Calculated properties

HF-induced Si–H bond breaking in the SiGe model cluster SiH2(GeH3)–H in water (3 additional explicit H₂O, etchant at 1 mol L⁻¹, associative reaction path) was studied in ωB97M-V/C-PCM//B3LYP-D4 (remark: this method missed its lab check; the change with temperature is unreliable), where its log₁₀(k_TST/s⁻¹) per bond (80 °C, [etchant] = 1 M) equals -2.3.
Within PBE0-D3(BJ)//ωB97X-D3(BJ), the gas-phase dissociative ionization e⁻ + SiF3(Me-amd) → SiF2(Me-amd) + F⁺ + 2 e⁻ (Me-amd: N,N'-dimethylacetamidinato) (remark: not checked against measurements) is found to have a thermochemical threshold E_th(0 K) of 24.09 eV.
EtSH adsorbed on hydroxylated monoclinic HfO2(-111), with 2.3 terminal OH, 2.3 bridging OH and 2.3 H2O per nm² (molecular adsorption, coverage 0.76 nm⁻²) was studied in HSE06-D3//r2SCAN+rVV10 (remark: not checked against measurements), where its adsorbate binding energy E_b (more negative = stronger binding) equals -1.00 eV.
Within transition-state theory on optB88-vdW//r2SCAN+rVV10, the reaction [C11H19O2]* + Hf(NMe2)4 → NMe2* + [C11H19O2]Hf(NMe2)3 (Hf(NMe2)4 = tetrakis(dimethylamido)hafnium) at a full inhibitor layer of 2,2,6,6-tetramethyl-3,5-heptanedione (enol) (bound by Hthd + NH2* → C11H19O2* + NH3; 1.7 per nm²), less one molecule per cell, on a-Si3N4 surface bearing 4.3 NH2 groups and 4.3 NH groups per nm² (lateral cell area 1.16 nm², under 10 Pa of gas) (remark: not checked against measurements; from a constrained structure, not a true saddle; its edge-sharing tetrahedra may be unusually reactive; one patch of a glass that a learned potential made; other bonds change too; the final products' energy is unknown; the reference layer relaxed to a lower form; the slab has a lower form; with estimated vibrations) is found to have a log₁₀ of the net reaction rate per surface site (s⁻¹) at 150 °C, side reactions ignored of -53.0, a log₁₀ of the net reaction rate per surface site (s⁻¹) at 250 °C, side reactions ignored of -44.2 and a log₁₀ of the net reaction rate per surface site (s⁻¹) at 350 °C, side reactions ignored of -38.3.
the gas-phase dissociative electron attachment e⁻ + Zn(dmae) → Zn + dmae⁻ (dmae: 2-dimethylaminoethoxo) was studied in ωB97M-V//ωB97X-D3(BJ) (remark: not checked against measurements), where its thermochemical threshold E_th(0 K) equals -0.12 eV.
Within r2SCAN, an O atom (bonded to 2 In and 1 Zn; 3.94 Å from the defect) at interstitial H (charge -1; as a hydroxyl; nearest metals Zn at 2.3 Å, Zn at 2.4 Å, In at 2.5 Å, In at 2.7 Å and In at 3.3 Å) in a-In–Ga–Zn–O with cation ratio In:Ga:Zn = 2:1:2 (remark: not checked against measurements; a learned potential made the glass; metals trap two of the electrons, and in HSE06 such forms are almost never as stable as charge +1; includes a lasting rearrangement of the glass; without the cell's charged background, about 0.2 eV higher per unit of positive charge; with the core hole its sign may differ) is found to have an initial-state ΔBE(O 1s) vs. the O mean in the defect-free film of -0.46 eV and a defect-induced initial-state shift in the O 1s binding energy of the same atom of 0.18 eV.
A Ga atom (neighbours O at 1.85, 1.88 and 1.91 Å; H at 1.57 Å; nearest metal In at 3.18 Å; 1.56 Å from the defect) at an O vacancy holding one H (charge 0; as H on metal; the missing O was bonded to 1 In and 2 Ga; nearest metals Ga at 1.9 Å, In at 2.1 Å, Ga at 2.1 Å, Ga at 3.1 Å and Ga at 3.6 Å) in amorphous In-Ga oxide (In:Ga = 1:5) was studied in LAK on r2SCAN geometries (remark: a learned potential made the glass; this form is never the stable one in HSE06), where its l = 0 component of the spin population in the atom's PAW augmentation sphere equals 0.013 electrons, its p contribution to the atom's net spin in its projector augmented-wave (PAW) sphere equals 0.021 electrons and its local d spin magnetization in the PAW sphere equals 0.002 electrons.
Within r2SCAN-D4//ωB97X-D3(BJ), ion-pair production in the gas phase (e + SiH2ClBr → SiHClBr⁺ + H⁻ + e) (remark: not checked against measurements) is found to have a thermochemical threshold E_th(0 K) of 10.79 eV.
A kink site on a step edge running along [011] on the (100) face of cubic nickel [#225] (non-reconstructed (11 -2 1) vicinal model, 7.3 Å between kinks, 9.0 Å terraces) was studied in PBEsol (remark: the same calculation in r2SCAN+rVV10 missed its lab check), where its E_kink equals 188 meV, its average thermal kink spacing estimated at 25 °C for non-interacting kinks equals 190 nm, its average thermal kink spacing estimated at 200 °C for non-interacting kinks equals 13 nm and its average thermal kink spacing estimated at 400 °C for non-interacting kinks equals 3.4 nm.
the first intermediate in the aqueous cleavage of the Si-N bond of SiCl(OH)2-NHSiH3 (a cluster model of nitride with leftover Cl) by H3PO4 (3 further explicit waters, etchant at 1 mol/L, associative path; at this point: adduct) was studied in ωB97M-V/SMD//B3LYP-D4, where its WBI of the Si–N bond to the leaving group equals 0.81, its IAO atomic charge at the Si centre equals 1.76 e and its leaving-nitrogen IAO charge equals -1.19 e.
A surface Zr atom (bonded to 6 O, and to O of the adsorbate; 1.6 Å below the adsorbate-free surface's top heavy atom; one of 2 alike) beside the adsorbed product of the step O-H* + MoO2Cl2 → O-MoO2Cl* + HCl on hydroxylated m-ZrO2(-111) at a bridging OH coverage of 4.5 nm⁻² (at a coverage of 0.75/nm²) was studied in r2SCAN ΔSCF on r2SCAN+rVV10 geometries (remark: its lab check passed, but had no case like this; its calibration, in a metal, may not carry over; the product may have lower forms; less sure for a transition metal in a compound), where its Zr 3d5/2 binding energy (referenced to the vacuum level of the adsorbate-free surface, calibrated to one measured line) equals 186.15 eV.
A C atom (bonded to 3 H and C) of intact adsorbed BuOH on clean TiN(100) surface (at a coverage of 0.86/nm²) was studied in r2SCAN+rVV10, where its shortest C-H bond distance equals 1.09 Å, its maximum C–H bond length equals 1.10 Å, its C–C bond length equals 1.52 Å and its vertical distance above the highest heavy atom of the adsorbate-free surface equals 3.3 Å.
A Cl atom (bonded to Hf, and to Ru of the surface; one of 2 alike) of intact adsorbed HfCl4 on Ru(0001), with a quarter layer of O in hcp hollows (2×2) (coverage 0.99 per nm²) was studied in RPBE ΔSCF on r2SCAN+rVV10 geometries (remark: not checked against measurements), where its Cl 2p3/2 binding energy plus the adsorbate-free surface's work function minus the 2p3/2 binding energy of Cl bonded to Hf in gaseous HfCl4 equals -2.38 eV.
Within PBEsol, the anatase phase of TiO2 ((001) film, +2% epitaxial strain, I41/amd structure) (remark: not checked against measurements) is found to have a strain-induced energy change ΔE from the zero-stress state of 24.2 meV per formula unit and a ½(σ_11 + σ_22) in the film plane (positive when tensile) of 5.8 GPa.
Within scalar-relativistic Hartree-Fock, an isolated neutral Cl–Lu atom pair (lowest-lying state found, measured from the free-atom dissociation limit) (remark: not checked against measurements) is found to have an E_int at R = 0.7 Å of 529.1 eV, an E_int at R = 0.8 Å of 328.8 eV, an E_int at R = 0.9 Å of 207.5 eV, an E_int at R = 1 Å of 132.4 eV, an E_int at R = 1.1 Å of 87.22 eV and an E_int at R = 1.2 Å of 59.01 eV.
Within r2SCAN on an unrelaxed geometry taken from a crystal, gaseous Ni(C12H28NP2SeTe)2 (C12H28NP2SeTe has SMILES CC(C)P(=[Se])(N=P([Te-])(C(C)C)C(C)C)C(C)C) (from the crystal with space group P-1, 1 formula unit per primitive cell) is found to have an energy of the S = 1 state relative to the S = 0 state of 63 kJ/mol.
B in an interstitial position in tellurium-I was studied in r2SCAN+rVV10 (remark: this charge state isn't settled), where its Bader charge of the B atom in charge state +3 equals -0.02 e.
Within PBE0-D3(BJ) on r2SCAN+rVV10 geometries, the reaction Zn-O + H2O → Zn-OH + H-O of one molecule with one Zn-O bond in non-crystalline Zn2SiO4 (lowest obtained in a survey of bonds of the same type) (remark: barely checked against measurements; a learned potential made the glass; probably about 0.2 eV too low, to judge by coupled cluster on molecules; the search is unsure in glasses with a metal; the molecule may have easier ways to react; the attacked bond doesn't fully break) is found to have a transition state energy E_TS (referenced to the free gas and pristine glass) of -0.74 eV.
A substitutional Zn atom next to H in an interstitial position in c-elemental silicon (charge 0, spin 1/2, about C1 symmetry, nucleus: Si with 4 Si at 2.36 to 2.37 Å, 3.76 Å from the atom with the most spin) was studied in DD-PBE0 on HSE06 geometries (remark: probably depends on the cell's size), where its net spin within the atom's Voronoi cell equals 0.027 electrons.
the third intermediate in the aqueous cleavage of the Si-N bond of Si(OSiH3)2(NH2)-NHSiH3 (a cluster model of silicon oxynitride) by HF2⁻ (3 further explicit waters, etchant at 1 mol/L, associative path; at this point: adduct) was studied in B3LYP-D4/C-PCM, where its Si–N distance to the leaving group equals 1.944 Å.
the gas-phase reaction WCl5 + H2 → WHCl4 + HCl was studied in CCSD(T)//PBE0-D3(BJ) (remark: not checked against measurements; spin-orbit coupling is treated only roughly), where its molar enthalpy of reaction, Δ_rH_m, at 298 K equals 77.3 kJ/mol.
an isolated neutral Rb–Sn atom pair (lowest-lying electronic state obtained) was studied in scalar-relativistic r2SCAN, where its HOMO energy at 0.3 Å equals -3.47 eV, its HOMO energy at 0.35 Å equals -3.50 eV, its HOMO energy at 0.4 Å equals -2.95 eV, its HOMO energy at 0.45 Å equals -4.15 eV, its HOMO energy at 0.5 Å equals -3.84 eV and its HOMO energy at 0.6 Å equals -3.42 eV.
Within r2SCAN, an O atom (bonded to 3 In and 1 Zn; 3.74 Å from the defect) at an O vacancy holding two H (charge 0; as two H on metals; the missing O was bonded to 1 In and 3 Zn; nearest metals Zn at 1.9 Å, Zn at 1.9 Å, In at 2.1 Å, Zn at 2.2 Å and In at 3.6 Å) in a-In–Ga–Zn–O with cation ratio In:Ga:Zn = 5:1:6 (remark: not checked against measurements; a learned potential made the glass; with the core hole its sign may differ) is found to have an initial-state ΔBE(O 1s) vs. the O mean in the defect-free film of -0.15 eV and a defect-induced initial-state shift in the O 1s binding energy of the same atom of -0.01 eV.
Within B3LYP-D4/C-PCM with no outer waters, [In(C4H4O5)(H2O)3]+ (solvent: water) (octahedral, singlet, ligand bound by 1 alcohol OH and 2 carboxyl O, protonated at coordinated alcohol O; ligand, in any protonation state: L-malate) is found to have a highest harmonic vibrational frequency of 3789 cm⁻¹.